DFT results

Q: What does r2SCAN-D4//ωB97X-D3(BJ) give for the gas-phase ligand exchange Co(acac)2 + SiH₂I₂ → Co(acac)I + SiH₂IOC(CH₃)(CHC(CH₃)(O)) (acac: acetylacetonate) (remark: not checked against measurements)?
A: The ΔH≠ at T = 298 K, quartet spin surface, step 2 of 2, relative to separated reactants is 15.6 kJ/mol.

Q: What does ωB97M-V//ωB97X-D3(BJ) give for the reaction of Ir(acac)(CO)₂ with AlH(CH₃)₂ in the gas phase to give IrH(CO)₂ and Al(acac)(CH₃)₂ (acac: acetylacetonate) (remark: not checked against measurements; a lower saddle may exist)?
A: The singlet TS enthalpy at 298 K with respect to the isolated reactants (step 1 of 2) is -61.4 kJ/mol.

Task: estimate the PBE0-D3(BJ)//ωB97X-D3(BJ) result for the gas-phase oxidative addition Ru(CH3)Cp(CO) + CH4 → RuH(CH3)2Cp(CO) (remark: the same calculation in ωB97M-V missed its lab check on activation energies; one step's saddle wasn't found in DFT).
Answer: singlet TS enthalpy at 298 K with respect to the isolated reactants (step 2 of 2) 5.1 kJ/mol

Task: estimate the ωB97M-V//ωB97X-D3(BJ) result for the gas-phase ligand exchange Co(acac)2 + BCl₃ → Co(acac)Cl + BCl₂OC(CH₃)(CHC(CH₃)(O)) (acac: acetylacetonate) (remark: not checked against measurements).
Answer: ΔH≠ at T = 298 K, quartet spin surface, step 1 of 2, relative to separated reactants -30.6 kJ/mol

Task: estimate the PBE0-D3(BJ)//ωB97X-D3(BJ) result for the gas-phase protolysis Ru(CH2CHCH2)2(cod) + HI → Ru(CH2CHCH2)(cod)I + CH3CHCH2 (cod: 1,5-cyclooctadiene) (remark: the same calculation in ωB97M-V missed its lab check on activation energies).
Answer: singlet TS enthalpy at 298 K with respect to the isolated reactants (step 2 of 2) 26.9 kJ/mol

Q: What does ωB97M-V//ωB97X-D3(BJ) give for the gas-phase reaction Ti(N(CH3)2)4 + SiH3NHSiH3 → Ti(N(SiH3)2)(N(CH3)2)3 + HN(CH3)2 (second reactant: a molecular model of an imide bridge; surface modeled: silicon nitride) (remark: not checked against measurements; one step's saddle wasn't found in DFT)?
A: The singlet TS enthalpy at 298 K with respect to the isolated reactants (step 2 of 2) is 31.5 kJ/mol.

Task: estimate the PBE0-D3(BJ)//ωB97X-D3(BJ) result for the gas-phase ligand exchange Ru(Me-amd)2(CO)2 + BCl3 → Ru(Me-amd)Cl(CO)2 + BCl2N(C(CH3)(NCH3))(CH3) (Me-amd: N,N'-dimethylacetamidinate) (remark: not checked against measurements).
Answer: singlet TS enthalpy at 298 K with respect to the isolated reactants (step 1 of 2) -62.6 kJ/mol

Q: What does ωB97M-V//ωB97X-D3(BJ) give for the reaction of Ir(acac)(CO)₂ with TiCl₄ in the gas phase to give IrCl(CO)₂ and Ti(acac)Cl₃ (acac: acetylacetonate) (remark: not checked against measurements)?
A: The singlet TS enthalpy at 298 K with respect to the isolated reactants (step 2 of 2) is -42.0 kJ/mol.

Task: estimate the PBE0-D3(BJ)//ωB97X-D3(BJ) result for the gas-phase ligand exchange MoCp2Cl2 + AlCl3 → MoCpCl3 + AlCpCl2 (remark: not checked against measurements; spin-contaminated).
Answer: singlet TS enthalpy at 298 K with respect to the isolated reactants (step 1 of 2) 51.0 kJ/mol

Q: What does PBE0-D3(BJ)//ωB97X-D3(BJ) give for the gas-phase reaction between Rh(hfac)(CO)₂ and AlH(CH₃)₂ that forms RhH(CO)₂ and Al(hfac)(CH₃)₂ (hfac: hexafluoroacetylacetonate) (remark: not checked against measurements)?
A: The singlet TS enthalpy at 298 K with respect to the isolated reactants (step 1 of 2) is -27.7 kJ/mol.

Q: What does PBE0-D3(BJ)//ωB97X-D3(BJ) give for the ligand-exchange pathway from HfCl₄ + SiF₄ to HfCl₃F + SiClF₃ in the gas phase (remark: not checked against measurements; part of the path wasn't followed, so the barrier may be higher)?
A: The enthalpy of the singlet transition state relative to the separated reactants at 298 K is 65.3 kJ/mol.

Q: What does r2SCAN-D4//ωB97X-D3(BJ) give for the gas-phase ligand exchange Ta((CH3)3CN)(N(CH3)2)3 + BCl3 → Ta((CH3)3CN)(N(CH3)2)2Cl + BCl2N(CH3)2 (remark: not checked against measurements)?
A: The singlet TS enthalpy at 298 K with respect to the isolated reactants (step 2 of 2) is -135.3 kJ/mol.